Calculated properties

initially unpassivated molybdenum (100) surface with fluorine adsorbed to an areal density of 10.1 atoms/nm², surface area of 0.79 nm² per cell | r2SCAN+rVV10 (remark: r2SCAN+rVV10's magnetism here may be an artefact; this method missed its lab check on level shifts) | work function (WF): 5.88 eV | change in work function from the unmodified surface: 1.73 eV
Ru(0001), with a quarter layer of O in hcp hollows (2×2), after adsorbing 15.9 Cl per nm², 1.01 nm² cell | RPBE//r2SCAN+rVV10 (remark: a rebuilt layer, which a real surface needn't reach; r2SCAN+rVV10 missed its lab check on level shifts) | work function (WF): 5.68 eV | change in work function from the unmodified surface: 0.68 eV
Cu (space group Fm-3m), freestanding [111]-oriented nanowire, 0.99 nm in diameter,, 42 atoms per period | DFT (r2SCAN) (remark: this method missed its lab check on elements' work functions) | WF: 4.28 eV